Calculated properties

amorphous silicon oxycarbide with 9% C and no H (modelled as Si42C10O64), reaction Si-C + HF → Si-F + H-C of one molecule with one Si-C bond, at one 1.89 Å bond picked as typical, with the attacked Si bonded to 3 O and 1 C, and the leaving C to 4 Si at angles of 107°, 114° and 117° to the bond, before the molecule comes by r²SCAN+rVV10 (remark: the glass is a bond-switching model) → Bader charge of the attacked Si 3.14 e, Bader charge of the leaving C -2.74 e
gas-phase dissociative electron attachment e⁻ + SiCl2(SMe) → SiCl(SMe) + Cl⁻ by ωB97M-V//ωB97X-D3(BJ) (remark: not checked against measurements) → thermochemical threshold energy at 0 K -0.86 eV
monoclinic HfO2 (P21/c), interstitial W, charge -1, spin 1/2, about C1 symmetry, nucleus: O with 3 Hf at 2.13 to 2.21 Å and 1 W at 2.14 Å, 2.14 Å from the atom with the most spin by HSE06 → principal ¹⁷O hyperfine value (smallest in size) 2.74 MHz, principal ¹⁷O hyperfine value (middle in size) 5.09 MHz, principal ¹⁷O hyperfine value (largest in size) -7.63 MHz, core-polarization part of the isotropic ¹⁷O hyperfine coupling 1.53 MHz
clean Ru(0001), reaction [CHO2]* + Ru(tmm)(CO)3 → [CHO2]Ru(tmm)(CO)2* + CO (Ru(tmm)(CO)3 = tricarbonyl(trimethylenemethane)ruthenium) at a full inhibitor layer of HCOOH (bound by HCOOH → CHO2* + ½ H2; 7.6 per nm²), 1.57 nm² cell by r²SCAN+rVV10 (remark: not checked against measurements; an unconfirmed saddle) → transition-state energy (relative to the separated reactants) 1.90 eV, activation barrier (from the adsorbed state) 2.51 eV
amorphous In-Ga-O with In:Ga = 1:5, In atom (bonded to 6 O; 3.95 Å from the defect) at an O vacancy holding one H (charge +1; as H on metal; the missing O was bonded to 3 Ga; nearest metals Ga at 1.8 Å, Ga at 2.2 Å, Ga at 2.3 Å, Ga at 2.8 Å and Ga at 3.4 Å) by r2SCAN (remark: such values missed their lab check, which had only other elements; a learned potential made the glass; the sign means little, as η is near 1) → quadrupole coupling C_Q of ¹¹⁵In -130 MHz, field-gradient asymmetry η 0.95
amorphous SiO₂ with 4.1 OH/nm², reaction O-[C3H9Si]* + MoCl5 → O-MoCl4* + [C3H9Si]Cl at a full inhibitor layer of (dimethylamino)trimethylsilane (bound by SiMe3(NMe2) + H* → SiC3H9* + C2H7N; 2.8 per nm²), less one molecule per cell,, 1.45 nm² cell, gas at 10 Pa by transition-state theory on r²SCAN+rVV10 (remark: not checked against measurements; an unconfirmed saddle; one patch of a glass that a learned potential made; the slab has a lower form; with estimated vibrations) → log10 of the prefactor of the reaction from the adsorbed state in s⁻¹ (400 °C) 12.1, log10 of the rate constant of the reaction from the adsorbed state in s⁻¹ (400 °C) -1.2
Pca2_1 ZrO₂ (100) slab in vacuum (6 cation layers), polar axis c, 1×2 cell, bare, doped with 2 N for O and 1 O vacancy per 51 Å² cell, dopants in the outermost cation layer by r²SCAN+rVV10 (remark: not checked against measurements; the doped film is only metastable) → mean number of cations bound to N 4, mean bond length of N 2.155 Å, mean Bader charge of N -1.67 e, shortest distance from N to N 2.75 Å, shortest distance from N to O vacancy 2.95 Å, mean change in the bond vectors far from the dopants 0.01 Å
C₂H₂_ad → 2 CH_ad on Al/Ni-terminated NiAl(110) by optB88-vdW//rev-vdW-DF2 (remark: not checked against measurements) → reaction energy (each species adsorbed separately) 0.50 eV
fcc-Cu(111)/hcp-Ru(0001)/fcc-Cu(111) with a 4-atomic-layer Ru film, listed from the bottom up, matched at 13:12:13 surface cells, strained by up to 1.8%, each crystal's close-packed rows turned from the last one's by 16° then 16°, the two leads aligned by PBEsol (remark: the same calculation in r2SCAN missed its lab check; an idealized interface) → work of adhesion (between the Ru and the upper Cu) 3.53 J/m²
gaseous Pt(OAc), name: (acetato)platinum by ωB97M-V//ωB97X-D3(BJ) → change in the anion's energy on relaxing from the neutral's geometry (the anion is rearranged) -0.55 eV
reaction Rh(CH3C(O)CC(CH3)O)(acac)2* → Rh(acac)2* + CH3C(O)CC(CH3)O* on Al/Rh-terminated RhAl(110), acac: acetylacetonate by harmonic transition-state theory on RPBE//rev-vdW-DF2 (remark: the surface itself rearranges; close to its periodic image, so may depend on the cell's size; the barrier may be too low, as DFT didn't follow the whole path; the barrier may be far too high, as the path may not begin at the reactant's lowest pose; the saddle is mainly another motion than the bond's breaking) → log10 of the forward rate constant in s⁻¹ (200 °C) 13.0, log10 of the forward rate constant in s⁻¹ (300 °C) 13.1, log10 of the forward rate constant in s⁻¹ (400 °C) 13.1
freestanding (110)-oriented tetragonal Hf₀.₅Zr₀.₅O₂ (P42/nmc) thin film with a thickness of 6 cation layers, indexed on a 3.6 × 3.6 × 5.2 Å cell, Hf and Zr in alternate planes, with 2 NH3 taken up on each face per 26 Å² cell by HSE06 on r²SCAN+rVV10 geometries (remark: not checked against measurements; it may have no barrier to the lower form; sensitive to the arrangement of H; only metastable; the k-mesh can miss a band edge) → electron affinity (from the bulk band edge, mean of both faces) 0.29 eV
bare NiSi(010), in the setting Pnma, whose b is the shortest axis, Si atom (bonded to 3 C and N) of intact adsorbed SiMe3(NMe2), coverage 0.89 per nm² by r²SCAN ΔSCF on r²SCAN+rVV10 geometries (remark: its lab check passed, but had no case like this; the thin slab distorts; the surface is metastable, as it has a lower form; the hole is probably overscreened in this small cell) → core-level Si 2p3/2 binding energy (from the Fermi level, calibrated to one measured line) 101.76 eV, core-level Si 2p3/2 binding-energy shift (relative to the substrate's own line) 2.20 eV, final-state (screening) part of the Si 2p3/2 shift (relative to the substrate's own line) 1.76 eV
reaction InCl₃(g) + SiH₂Cl₂(g) → In(SiHCl₂)Cl₂(g) + HCl(g) by transition-state theory with Eckart tunneling on ωB97M-V//ωB97X-D3(BJ) (remark: not checked against measurements) → log10 of the rate constant in cm³ molecule⁻¹ s⁻¹ (100 °C, high-pressure limit) -36.3, log10 of the rate constant in cm³ molecule⁻¹ s⁻¹ (200 °C, high-pressure limit) -31.7, log10 of the rate constant in cm³ molecule⁻¹ s⁻¹ (300 °C, high-pressure limit) -28.7, log10 of the rate constant in cm³ molecule⁻¹ s⁻¹ (400 °C, high-pressure limit) -26.5
reaction Ni(Me-amd)2* → Ni(Me-amd)* + Me-amd* on Si-terminated NiSi2(111), Me-amd: N,N'-dimethylacetamidinate by harmonic transition-state theory on optB88-vdW//rev-vdW-DF2 (remark: the same calculation in rev-vdW-DF2 missed its lab check on barriers) → log10 of the forward rate constant in s⁻¹ (200 °C) 7.2, log10 of the forward rate constant in s⁻¹ (300 °C) 8.3, log10 of the forward rate constant in s⁻¹ (400 °C) 9.0, log10 of the backward rate constant in s⁻¹ (300 °C, per site at unit coverages) 0.4, log10 of the reaction probability per collision from the gas (300 °C) 0.0
gas-phase reaction Al(dmamp)3 → Al(dmamp)2 + dmamp, dmamp: 1-dimethylamino-2-methyl-2-propoxo by ωB97M(2)//PBE0-D3(BJ) (remark: not checked against measurements) → bond dissociation enthalpy at 298 K 509.2 kJ/mol
monoclinic P21/c phase of HfO₂ with 1.56% of the O atoms removed for charge compensation and 6.25% of the cations replaced by Y, layer by layer, in adjacent cation planes normal to the b axis of the ferroelectric phase, stress-free, Hf30Y2O63 cell by r²SCAN+rVV10 → monoclinic angle 99.2 degrees, volume per cation site 34.62 Å³
vacancy-compensated Mn-doped Hf₀.₅Zr₀.₅O₂ in the antipolar Pbca structure, 9.38% Mn on cation sites, 4.69% V_O on O sites, stress-free, one quasi-random Zr15Hf14Mn3O61 cell by LDA (remark: not checked against measurements) → calculated band gap (counting any defect levels) 0.84 eV
non-crystalline InGaZnO₄ formed by cooling at 270 kelvin per picosecond, Ga atom (bonded to 5 O; 3.89 Å from the defect) at interstitial H (charge -1; as H on metal; nearest metals Ga at 1.7 Å, In at 2.3 Å, Ga at 2.5 Å, Ga at 2.6 Å and Zn at 3.1 Å) by HSE06 on r²SCAN geometries (remark: such values missed their lab check; a learned potential made the glass; usually not the lowest form at this charge) → quadrupole coupling C_Q of ⁷¹Ga -11.8 MHz
cubic gold (Au) (Fm3̄m, #225), vacancy-mediated jump of one Ir solute atom into an adjacent vacant Au site, 2.92 Å jump with fractional vector 0, 0.5, 0.5 by RPBE (remark: not checked against measurements; may depend on the cell's size) → energy barrier 1.21 eV
reaction MoOS(g) + e⁻ → MoS(g) + O⁻(g) by ωB97M-V//ωB97X-D3(BJ) (remark: not checked against measurements) → thermochemical threshold energy at 0 K 4.70 eV
gaseous InMe2(AsH3), name: (arsine)dimethylindium by ωB97M-V without VV10//ωB97X-D3(BJ) (remark: not checked against measurements) → mean static electronic polarizability 17.7 Å³
Pca2_1 ZrO₂:Sn with 3.12% Sn on the cation sublattice and 1.56% uncompensated O vacancies on the O sublattice, stress-free, one quasi-random Zr31SnO63 cell by LDA (remark: not checked against measurements) → mean static permittivity (at fixed strain) 25.2, mean optical permittivity 5.61, static permittivity along the long axis a (at fixed strain) 21.8, static permittivity along b (at fixed strain) 26.9, static permittivity along the polar axis c (at fixed strain) 26.9
aqueous cleavage of the Si-O bond of SiF2-O in the ring SiF2O(SiH2O)3 (a cluster model of SiO2) by HF with H3O⁺, 3 further explicit waters, etchant at 1 mol/L, its parts already together, associative path by ωB97M-V/SMD//B3LYP-D4 (remark: this method missed its lab check) → Gibbs energy of the reactant complex relative to the separated reactants (25 °C) 36.8 kJ/mol, Gibbs energy of the first transition state relative to the separated reactants (Si-F forms and H transfer, 25 °C) 53.0 kJ/mol, Gibbs energy of the first intermediate relative to the separated reactants (adduct, 25 °C) 36.0 kJ/mol, Gibbs energy of the second intermediate relative to the separated reactants (adduct, 25 °C) 47.0 kJ/mol, Gibbs energy of the third intermediate relative to the separated reactants (adduct, 25 °C) 49.7 kJ/mol, Gibbs energy of the product complex relative to the separated reactants (25 °C) 40.0 kJ/mol
polar orthorhombic (Pca21) ZrO2 with Gd on 12.5% of the cation sites, Si on 6.25% of the cation sites and compensating vacancies on 3.12% of the O sites, stress-free, one quasi-random Zr26Gd4Si2O62 cell, single domain, axis 1 the long one and 3 along the polarization as counted from fluorite by r2SCAN (remark: not checked against measurements; the polar phase is strongly distorted; functionals disagree widely) → piezoelectric constant d33 -2.1 pm/V, piezoelectric constant d33,f of a clamped film (along c) -2.67 pm/V
Cu solute at the Σ3 (112)[11̄0] STGB in fcc Al, one solute atom per 0.78 nm² by PBEsol (remark: the same calculation in r2SCAN missed its lab check) → segregation energy from a substitutional site in bulk Al (negative if bound) (most stable site) -0.26 eV
gaseous SnHCl3, name: trichlorohydridotin by binary-encounter-Bethe (BEB) theory on Hartree-Fock orbitals with an ωB97M-V threshold → peak total electron-impact ionization cross section 12.8 Å²
gas-phase dissociative ionization e⁻ + TeH(OMe) → Te(OMe)⁺ + H + 2 e⁻ by CCSD(T)//ωB97X-D3(BJ) (remark: not checked against measurements) → thermochemical threshold energy at 0 K 10.93 eV
substitutional Co on Al sites at the (101)[010] symmetric tilt grain boundary of θ-phase CuAl₂, one solute atom per 0.92 nm² by PBEsol (remark: not checked against measurements; a lower structure of the clean boundary exists) → segregation energy from a substitutional site in bulk CuAl2 (negative if bound) (most stable site) -1.00 eV
C-type yttrium(III) oxide, Hf substituting for Y (Hf_Y), in its lowest form at each charge by r2SCAN (remark: not checked against measurements) → lowest principal value of the elastic dipole (positive if it expands the crystal) (charge +1, Fermi level at the valence band top) -8.6 eV, middle principal value of the elastic dipole (positive if it expands the crystal) (charge +1, Fermi level at the valence band top) -7.8 eV, highest principal value of the elastic dipole (positive if it expands the crystal) (charge +1, Fermi level at the valence band top) -6.2 eV
bare Mo(110), Cl atom (in Cl3W; bonded to W, and to 3 Mo of the surface) of the adsorbed product of the step WCl4* → WCl3* + Cl* (earlier: WCl5 dissociates at its bond to Cl), coverage 0.89 per nm² by RPBE ΔSCF on r²SCAN+rVV10 geometries (remark: its lab check passed, but had no case like this; the product may have lower forms) → core-level Cl 2p3/2 binding energy (from the Fermi level, calibrated to one measured line) 199.73 eV
an isolated pair of neutral Mg and Rh atoms, lowest electronic state found, relative to the separate atoms by scalar-relativistic ωB97M-V (remark: not checked against measurements) → interaction energy (0.5 Å apart) 1042.4 eV, interaction energy (0.6 Å apart) 588.3 eV, interaction energy (0.7 Å apart) 355.2 eV, interaction energy (0.8 Å apart) 222.6 eV, interaction energy (0.9 Å apart) 141.9 eV, interaction energy (1 Å apart) 90.22 eV